Simulation summary

compound & space group & system & functional & typical Ga–Ga nearest-neighbor distance [Å] & typical nearest-neighbor distance from Ga to Cu [Å] & typical nearest-neighbor distance from Ga to Al [Å] & typical Cu–Cu nearest-neighbor distance [Å] & typical nearest-neighbor distance from Cu to Al [Å] & typical Al–Al nearest-neighbor distance [Å] \\
\hline
copper dialuminide (CuAl$_{2}$) & #140 & random distribution of Ga on the Al sublattice, 6.2 defects per 100 lattice sites, i.e. 9% of the Al sublattice & PBEsol & 3.76 & 2.57 & 2.66 & 2.41 & 2.55 & 2.71 \\